Simulation summary

* cubic HfTiMoCo [F-43m], point defect Fe_Co, 1-in-8 replacement: r2SCAN lattice parameter along the a axis 6.293 angstrom, average of the 8 shortest interatomic distances from the doping site 2.775 angstrom, relative change in mean atomic volume 1.109 %
* tetragonal ZrNi5Si [P4/mmm]: r2SCAN lattice parameter along the a axis 3.714 angstrom, c 6.367 angstrom
* CuAu-type NbIr, point defect Lu_Nb, 1-in-16 replacement: r2SCAN lattice parameter along the a axis 2.882 angstrom, c 3.854 angstrom, average of the 12 shortest interatomic distances from the doping site 2.902 angstrom, relative change in mean atomic volume 1.066 %
* monoclinic AlSCl [C2/m]: r²SCAN+D3(BJ) lattice parameter along the a axis 13.62 angstrom, lattice parameter b 3.644 angstrom, c 6.445 angstrom
* cubic calcium metasilicate perovskite [Pm-3m], vanadium-for-silicon substitution, 1-in-8 replacement: r2SCAN lattice parameter along the a axis 3.601 angstrom, average of the 6 shortest interatomic distances from the doping site 1.883 angstrom, relative change in mean atomic volume 2.558 %
* rhombohedral Ti2PdN [R-3m]: r2SCAN lattice parameter along the a axis 2.957 angstrom, c 20.11 angstrom
* monoclinic VPt2Se4Te2 [C2/m], point defect Bi_Te, 1-in-6 replacement: r²SCAN+D3(BJ) lattice parameter along the a axis 6.539 angstrom, lattice parameter b 11.24 angstrom, c 5.532 angstrom, average of the 3 shortest interatomic distances from the doping site 2.810 angstrom, relative change in mean atomic volume -0.118 %
* Pt2In3 [P-3m1], Mg substituting for In (6-fold site), 1 in 18: r2SCAN lattice parameter along the a axis 4.558 angstrom, c 5.560 angstrom, average of the 6 shortest interatomic distances from the doping site 2.782 angstrom, relative change in mean atomic volume -0.551 %
* Y3GaO [Cmcm], Si substituting for Ga, 1 in 6: r2SCAN lattice parameter along the a axis 3.689 angstrom, lattice parameter b 12.24 angstrom, c 9.330 angstrom, average of the 8 shortest interatomic distances from the doping site 3.029 angstrom, relative change in mean atomic volume -0.506 %
* monoclinic Pt7Cu5 [C2]: r2SCAN lattice parameter along the a axis 8.920 angstrom, lattice parameter b 8.126 angstrom, c 4.664 angstrom
* Nb2Mo3Se10 [Cm]: r²SCAN+D3(BJ) lattice parameter along the a axis 12.95 angstrom, lattice parameter b 3.366 angstrom, c 15.03 angstrom, volumetric mass density 6.678 g/cm³, ⟨dNN⟩ 2.542 angstrom, cell angle beta (conventional cell) 106.4 °
* RuIn3, (100)-cut slab, with a thickness of about 7 Å: PBEsol lattice parameter along the a axis 5.272 angstrom, lattice parameter b 8.462 angstrom, ⟨dNN⟩ 2.653 angstrom, height difference Δz between the highest and lowest atoms 6.452 angstrom
* tetragonal HgBa2CuO4 [P4/mmm], point defect Ag_Cu, 1-in-4 replacement: r2SCAN lattice parameter along the a axis 3.949 angstrom, c 9.600 angstrom, average of the 4 shortest interatomic distances from the doping site 2.093 angstrom, relative change in mean atomic volume 2.612 %
* orthorhombic PtTe5 [Cmmm]: r2SCAN lattice parameter along the a axis 4.038 angstrom, lattice parameter b 15.47 angstrom, c 6.084 angstrom
* stannite Cu2CdSiTe4, point defect Be_Cu, 1-in-8 replacement: r2SCAN lattice parameter along the a axis 6.160 angstrom, c 11.85 angstrom, average of the 4 shortest interatomic distances from the doping site 2.503 angstrom, relative change in mean atomic volume 0.284 %
* NiSi2 [Fm-3m], Ti substituting for Si, 1 in 16: r2SCAN lattice parameter along the a axis 5.408 angstrom, average of the 4 shortest interatomic distances from the doping site 2.381 angstrom, relative change in mean atomic volume 1.024 %
* Cs3TeO3F3 [R3], N substituting for O, 1 in 9: HSE06 lattice parameter along the a axis 6.821 angstrom, c 16.63 angstrom, mean distance between the dopant and the closest atom 1.943 angstrom, relative change in mean atomic volume 1.067 %
* orthorhombic GaAl5PAs5 [Pmm2]: r2SCAN lattice parameter along the a axis 3.991 angstrom, lattice parameter b 3.991 angstrom, c 16.91 angstrom
* rhombohedral Hf2TaNbC4 [R-3m]: r2SCAN lattice parameter along the a axis 3.213 angstrom, c 31.58 angstrom
* monoclinic Na2SrThTe4 [P2/m]: HSE06 lattice parameter along the a axis 7.932 angstrom, lattice parameter b 4.613 angstrom, c 8.019 angstrom
* monoclinic CsBiO2 [C2/c]: HSE06 lattice parameter along the a axis 8.368 angstrom, lattice parameter b 9.725 angstrom, c 5.964 angstrom
* rhombohedral Y8SbTe4Se3 [R-3m], point defect Br_Te (site 1 of 2), 1-in-8 replacement: r2SCAN lattice parameter along the a axis 8.458 angstrom, average of the 6 shortest interatomic distances from the doping site 3.065 angstrom, relative change in mean atomic volume -0.733 %
* tetragonal TaMoN [P4/nmm], point defect Cd_Mo, 1-in-8 replacement: r2SCAN lattice parameter along the a axis 3.068 angstrom, c 7.960 angstrom, mean distance between the dopant and the closest atom 2.421 angstrom, relative change in mean atomic volume 1.241 %
* rhombohedral francium potassium chloride FrKCl2 [R-3m, #166], substitutional Rb impurity at the K site, 1 of 7 replaced: r2SCAN lattice parameter along the a axis 4.722 angstrom, c 23.79 angstrom, average of the 6 shortest interatomic distances from the doping site 3.302 angstrom, relative change in mean atomic volume 1.076 %
* orthorhombic CaTl2O4 [Cmcm], point defect Mg_Ca, 1-in-6 replacement: HSE06 lattice parameter along the a axis 3.301 angstrom, lattice parameter b 10.97 angstrom, c 10.48 angstrom, average of the 6 shortest interatomic distances from the doping site 2.326 angstrom, relative change in mean atomic volume -1.325 %
* Zr2ZnSi [C2], Nb substituting for Zr (next to 3 Si and 4 Zn), 1 in 14: r2SCAN lattice parameter along the a axis 3.813 angstrom, lattice parameter b 10.09 angstrom, c 3.780 angstrom, average of the 7 shortest interatomic distances from the doping site 2.785 angstrom, relative change in mean atomic volume -1.151 %
* cubic Y2Sc6O [Fm-3m], point defect Ti_Y, 1-in-8 replacement: r2SCAN lattice parameter along the a axis 9.411 angstrom, average of the 12 shortest interatomic distances from the doping site 3.224 angstrom, relative change in mean atomic volume -2.099 %
* monoclinic InGa4AlSb6 [P2], point defect P_Sb (next to 1 Al, 2 Ga and 1 In), 1-in-24 replacement: r2SCAN lattice parameter along the a axis 6.176 angstrom, lattice parameter b 6.178 angstrom, c 9.774 angstrom, average of the 4 shortest interatomic distances from the doping site 2.475 angstrom, relative change in mean atomic volume -1.407 %
* monoclinic Mg2Pd3As2 [C2/m]: r2SCAN lattice parameter along the a axis 10.32 angstrom, lattice parameter b 3.734 angstrom, c 6.660 angstrom, volumetric mass density 7.250 g/cm³, ⟨dNN⟩ 2.580 angstrom, cell angle beta (conventional cell) 112.5 °
* trigonal W2S2SeTe [P3m1]: r²SCAN+rVV10 lattice parameter along the a axis 3.284 angstrom, c 26.25 angstrom
* Heusler TiCo2Al [Fm-3m], Ru substituting for Ti, 1 in 8: r2SCAN lattice parameter along the a axis 5.805 angstrom, average of the 8 shortest interatomic distances from the doping site 2.505 angstrom, relative change in mean atomic volume 0.354 %
* orthorhombic Ru3CuAl4 [Pmmm], point defect Ga_Al (next to 6 Al and 8 Ru), 1-in-16 replacement: r2SCAN lattice parameter along the a axis 3.059 angstrom, lattice parameter b 4.130 angstrom, c 8.337 angstrom, average of the 14 shortest interatomic distances from the doping site 2.766 angstrom, relative change in mean atomic volume 0.094 %